Calculated properties

| Compound | Space group | Case | Method | Remark | Result | experimental value |
|---|---|---|---|---|---|---|
| FrBaF3 | R3c | - | PET-MAD-S 1.6 (machine-learned potential) | without LO-TO splitting | top zone-centre optical mode 394 cm⁻¹ | - |
| RuMoV<sub>2</sub> | Fm-3m | - | r²SCAN | - | frequency of the lowest Γ-point optical mode (negative values denote imaginary frequencies) 197.6 cm⁻¹; electron-phonon coupling constant λ 0.262; electronic MFP λ<sub>e</sub> (T = 300 K) 14.59 nm | - |
| C<sub>2</sub>GeSi<sub>7</sub> | Imm2 | - | PBEsol | - | compression modulus 117 GPa | - |
| Th3P4-type Hf<sub>3</sub>N<sub>4</sub> | - | uniaxially strained by -1.5% along [110] | HSE06 | - | computed bandgap 1.92 eV | unstrained Hf3N4 (cubic (c-Hf3N4), I-43d): band gap 1.8 eV |